First-principles data

Within r²SCAN, a neutral Ge vacancy in TiIrGe [Pnma] (24-atom cell, from the pure elements) is found to have a formation energy E$_{f}$ of 2.19 eV. Within r²SCAN, the (001) surface of Se [Cmcm] (11.3 Å film) (remark: doubtful) is found to have a density of states within about 0.2 eV of the Fermi energy of 0.304 states/eV per atom. The (110) surface plane of MoCr [Pm$\bar{3}$m] (8.4 Å thick film) was studied in HSE06, where its density of states within about 0.2 eV of the Fermi energy equals 0.672 states/eV per atom. Within GGA-PBEsol, the (110) surface of Fe3Co2Pd [P4/mmm] (3.8 Å film) is found to have a computed VBM–CBM gap of 0.00 eV.